Simulation summary

monoclinic Sr<sub>16</sub>Sc<sub>15</sub>SbO<sub>40</sub> (Cm); r²SCAN; density: 4.46 g/cm³; energy above competing phases: 104 meV/atom; cohesive energy: 6.16 eV/atom
Ba3ZnAl4 (P63mc); r²SCAN; volume: 29.2 Å³/atom
Li3BN2 (P42/mnm); r²SCAN; density: 1.78 g/cm³; energy above competing phases: -200 meV/atom; cohesive energy: 4.37 eV/atom [observed: Li3BN2 (α, tetragonal, P42212): density = 1.75 g/cm³ (experimental density)]
cubic NaZr<sub>3</sub>N<sub>4</sub> (Pm-3m); r²SCAN; density: 6.17 g/cm³; energy above competing phases: 113 meV/atom; cohesive energy: 6.24 eV/atom; states at Fermi level: 0.13 per eV per atom